Within PBEsol at r2SCAN's lattice, Mg on Al's site next to N on O's site in rhombohedral LaAlO3 [R-3c] (charge +2, C1 symmetry) is found to have an average distance between the defect N atom and 2 neighboring O atoms of 1.476 Å. Within r2SCAN, a Si dangling bond (backed by two Si and one Ge) near the interface of SiO2 on Si0.5Ge0.5(001) strained to Si (0.8 Å into the Si0.5Ge0.5 from interface 2, total charge 0, reaction: Si• + HCl → Si-Cl + H) (remark: one path at one site in one model; a route with other bond changes is lower; the released atom ends up bonded, not free; more than one step, with one saddle converged; only H's modes are counted; not checked against measurements) is found to have a vibrational zero-point term in the forward activation barrier for ¹H of -0.136 eV, a zero-point energy contribution to the forward reaction barrier for deuterium of -0.097 eV, a ZPE(transition state) − ZPE(final state) for hydrogen of -0.123 eV, a change in reverse barrier height due to zero-point energy, D case of -0.087 eV, a change in reaction energy due to zero-point energy, for hydrogen of -0.014 eV and a ΔZPE of reaction for D of -0.010 eV. Within RPBE//rev-vdW-DF2, MoO$_2$Br adsorbed on a silicon-terminated Mo$_3$Si(110) slab precovered with 11.8 oxygen atoms per nm² (surface cell area 1.35 nm²) (remark: the same calculation in rev-vdW-DF2 missed its lab check on clean surfaces; the surface itself rearranges; the layer rearranges into a higher form than its reference, and a lower one may exist; the layer has a lower arrangement that the search missed) is found to have an E$_{ad}$ (negative = bound) of -1.95 eV. aqueous [Mn(C3H3O4)(H2O)4]⁺ (octahedral, sextet, ligand bound by 2 carboxyl O, protonated at carboxyl O; ligand, in any protonation state: malonate) was studied in ωB97M-V/SMD//B3LYP-D4 with no outer waters, where its smallest Mn–O_carboxyl WBI equals 0.14, its largest Wiberg bond index between Mn and a carboxyl O of the ligand equals 0.21, its smallest Mn–O(water) Wiberg bond index (WBI) equals 0.14 and its max. WBI(Mn–OH2) equals 0.15. An O atom (bonded to 1 In, 1 Ga and 1 Zn at 1.88 to 2.21 Å) in non-crystalline In–Ga–Zn oxide with [In]:[Ga]:[Zn] = 1:3:2 (no defects, quench #6) was studied in r2SCAN with semicore states (remark: such values missed their lab check; a learned potential made the glass), where its oxygen-17 quadrupolar coupling C_Q equals -3.65 MHz. Within PBEsol ΔSCF on r2SCAN+rVV10 geometries, a Si atom (in Br3Si; bonded to 3 Br, and to O of the surface) of reacted SiBr4 (split into Br3Si (on O) and Br (on Hf)) on amorphous HfO2 with 6.7 OH per nm² (coverage 0.84 per nm²) (remark: its lab check passed, but had no case like this; one small patch, and a learned potential made the glass; other products may be lower) is found to have an E$_B$(Si 2p3/2) (adsorbate-free surface E$_{vac}$ = 0, calibrated to one experimental line) of 107.03 eV. Nb$_{Ga}$ in wurtzite GaN (charge +1, spin 1/2, about C1 symmetry, nucleus: Ga with 4 N at 1.92 to 1.97 Å, 3.24 Å from the atom with the most spin) was studied in HSE06 (remark: the isotropic part lacks core polarization), where its smallest-magnitude principal value of the ⁶⁹Ga hyperfine tensor equals 77.5 MHz, its gallium-69 hyperfine parameter along the principal axis of second-strongest coupling equals 77.8 MHz and its principal value of A(⁶⁹Ga) with the greatest magnitude equals 89.2 MHz. An In atom (bonded to 5 O; 3.83 Å from the defect) at interstitial H (charge -1; as H on metal; nearest metals In at 1.9 Å, In at 2.0 Å, Zn at 2.7 Å, Ga at 2.9 Å and In at 3.4 Å) in non-crystalline In–Ga–Zn oxide with [In]:[Ga]:[Zn] = 3:1:1 was studied in LAK on r2SCAN geometries (remark: such values missed their lab check, which had only other elements; a learned potential made the glass; usually not the lowest form at this charge), where its ¹¹⁵In NQCC (C_Q) equals 116 MHz. Within LAK ΔSCF on r2SCAN geometries, the nearest metal to an H on metal at an O vacancy holding one H (charge -1; with two electrons trapped on metals) in non-crystalline In-Zn oxide of metal composition In:Zn = 5:1 (remark: not checked against measurements; a learned potential made the glass; most sites may ionize in a larger cell; some sites aren't minima in HSE06; most sites are probably less stable than at charge +1) is found to have a 1-standard-deviation spread of the In 3d XPS chemical shift over the 11 sites at which that atom is indium of 0.31 eV. Within RPBE on r2SCAN geometries, interstitially incorporated Zr in amorphous TaB$_2$ (relaxation started from the biggest holes in the network, averaged over sites) (remark: the same calculation in r2SCAN missed its lab check; a learned potential made the glass; single hops understate the barrier to diffusion) is found to have a lowest hopping barrier (single jump) of 2.89 eV and an E$_{sol}$ at the saddle point of the easiest hop, referenced to bulk Zr of 2.45 eV. the aqueous hydrolysis by water of the Zr-O bond in the zirconium silicate cluster model Zr(OSiH$_3$)$_2$(OH)-OSiH$_3$ (hydrolysis in pure water, 3 additional explicit water molecules) was studied in r2SCAN-D4/SMD//B3LYP-D4 (remark: this method missed its lab check; includes the metal's uptake of water; the metal may hold too few waters; forms with a further bridge, which can be much lower, were left out), where its G(reactant complex) − G(separated reactants) at 25 °C equals -28.4 kJ/mol, its free energy barrier to Zr–O bond breaking measured from the isolated reactants at 25 °C equals 20.1 kJ/mol and its Gibbs free energy of the product complex relative to the separated reactants at 25 °C equals -13.7 kJ/mol. Within RPBE ΔSCF on r2SCAN+rVV10 geometries, a surface Ru atom (bonded to 3 H and 9 Ru, and to Si of the adsorbate; 0.2 Å above the adsorbate-free surface's top heavy atom) beside intact adsorbed SiH2 on Ru(0001), with a full layer of H in fcc hollows (coverage 0.99 per nm²) (remark: its lab check passed, but had no case like this; a bond of the surface opens) is found to have a Ru 3d5/2 core-level binding energy relative to E$_F$ (calibrated against one experimental peak) of 280.02 eV and a Ru 3d5/2 core-level shift with respect to the substrate line of 0.03 eV. Vacancy-assisted Cd migration in Ni$_2$Al$_3$ [P$\bar{3}$m1] (solute Cd substituted for Ni plus an Ni vacancy as the starting pair, whose minimum-energy configuration has Cd on the Al site, rich conditions bounded by the pure elements or by vacancies forming spontaneously, ignoring competing phases) was studied in r2SCAN (remark: this method missed its lab check; an upper bound; diffusion in real samples may be far faster), where its E$_a$ for diffusion, equilibrium c$_v$, Ni-rich equals 4.35 eV and its E$_a$ for diffusion, equilibrium c$_v$, Al-rich equals 2.75 eV. Within LAK on r2SCAN geometries, an O atom (bonded to 1 In and 2 Ga; 2.85 Å from the defect) at an O vacancy (charge 0; the missing O was bonded to 1 In and 2 Ga; nearest metals Ga at 1.5 Å, In at 1.8 Å, Ga at 2.3 Å, Ga at 3.2 Å and Ga at 3.4 Å) in non-crystalline In-Ga oxide of metal composition In:Ga = 1:5 (remark: such values missed their lab check; a learned potential made the glass) is found to have an oxygen-17 quadrupolar coupling C_Q of 5.61 MHz. Within optB88-vdW//rev-vdW-DF2, TaCp adsorbed on Si-terminated TaSi2(10-12) precovered with 15.7 Si per nm² (1.53 nm² cell) (remark: the same calculation in rev-vdW-DF2 missed its lab check on clean surfaces; the layer has a lower arrangement that the search missed; the layer is metastable) is found to have a formation energy, ΔE$_{form}$, using solid Ta, CH$_4$ gas and H$_2$ gas as references of 3.65 eV and a change in adsorption energy relative to the clean surface (positive = weaker binding) of 0.01 eV. Within HSE06 on r2SCAN geometries, a Zn atom (bonded to 4 O; 3.92 Å from the defect) at an O vacancy (charge 0; the missing O was bonded to 2 Ga and 1 Zn; nearest metals Ga at 1.7 Å, Zn at 1.9 Å, Ga at 2.9 Å, Ga at 3.0 Å and Ga at 3.6 Å) in non-crystalline Ga-Zn oxide of metal composition Ga:Zn = 1:1 (remark: such values missed their lab check; a learned potential made the glass; includes a lasting rearrangement of the glass) is found to have a ⁶⁷Zn quadrupole coupling C_Q (eQV_zz/h) of 15.6 MHz. Within HSE06-D3//r2SCAN+rVV10, W(CO)6 adsorbed on bare GaAs(110) (coverage 0.74 per nm², intact) (remark: the same calculation in r2SCAN+rVV10 missed its lab check) is found to have an energy of adsorption, negative when adsorption is favorable of -0.76 eV. H_i near the Al$_2$O$_3$/InP(001) interface with In termination (0.3 Å into the InP from interface 2, the lower cation-terminated (001) face of InP against Al2O3, bonded to 1 O at charge +1, bonded to 1 O at charge -1) was studied in HSE06 (remark: one site in one model; the H stays a proton, with its electrons on the stack's own atoms), where its integrated spin density in charge state 0 equals 1 μ_B, its shortest interatomic distance from the H atom to a bonded neighbour, O, charge state 0 equals 0.964 Å, its net atomic charge on the H atom from IAO population analysis, charge state 0 equals 0.38 e and its largest atomic Hirshfeld spin population, on In, charge state 0 equals 0.30 μ_B. A C atom (bonded to 1 O at 1.47 Å and 3 Si at 1.93 to 1.98 Å; 2.5 Å from the defect's centre; 0.6 Å into the 4H-SiC from the interface at the C face (000-1) of 4H-SiC) at interstitial H (charge +1; 2.3 Å into the 4H-SiC from the interface at the C face (000-1) of 4H-SiC) in a stack of nitrogen-containing SiO$_2$ on the ±(0001) surfaces of 4H-SiC was studied in PBEsol ΔSCF on HSE06 geometries (remark: atoms' shifts narrowly missed their lab check; one small model of the interface), where its C 1s binding energy shift due to final-state effects, relative to the average inside the 4H-SiC with the defect absent equals 0.18 eV. N on C's site next to N on C's site in C [Fd-3m] (charge +1, spin 1/2, about D3d symmetry, nucleus: N with 3 C at 1.48 Å, part of the defect and with the most spin, mean of 2 alike) was studied in PBEsol on HSE06 geometries, where its ¹⁴N Fermi contact hyperfine constant equals 81.2 MHz, its nitrogen-14 anisotropic hyperfine parameter (A∥ − a)/2 equals 23.6 MHz, its ¹⁴N NQCC equals -3.18 MHz and its local spin population from Voronoi analysis equals 0.393 electrons. Within r2SCAN+rVV10, the band of the Si-O stretch of OH bonded to Mo and Si (mixed with the bend of OH bonded to Si; motion of the slab's own bonds; 2 modes per cell) at the reacting site after the step Mo(CO)6 → Mo(CO)5* + CO on low-cristobalite SiO$_2$(101) (single-silanol coverage: 4.9 nm⁻²) (cell area 1.6 nm²) (remark: the product may have lower forms) is found to have an average length of the stretching bonds of 1.651 Å, a bond-parallel Cartesian force constant k$_∥$ between the two bonded atoms of 22.3 eV/Å² and a proportion of the band due to the named motion of 45 %. the reaction HfH(cyclo[CCHCHCHCH])Cp(NH)Cl* → HfHCp(NH)Cl* + cyclo[CCHCHCHCH]* on Hf/N-terminated HfN(100) was studied in RPBE//rev-vdW-DF2 (remark: the saddle has no imaginary mode on a rigid slab), where its intrinsic activation energy of the surface step, from the adsorbed reactant equals 1.76 eV. Within DD-RSH-CAM, Re$_{In}$ in ordered In$_{0.25}$Al$_{0.75}$As [P$\bar{4}$3m] (alloy with ordered site occupancies) (remark: a charge may not be stable) is found to have an upper limit of the stable charge-state range of 2 e. Within PBEsol, Ru at the coincidence interface of Rh(111) with Ta-terminated WC-type TaN(0001) (one solute atom per 1.00 nm², matched at 16:13 surface cells, rotated by 13.9°, TaN strained by 1.5% and 1.5%) (remark: not checked against measurements; an idealized interface, with no sites tried inside the TaN) is found to have an E$_{seg}$,min (from a bulk Rh substitutional site, negative if bound) of 0.06 eV.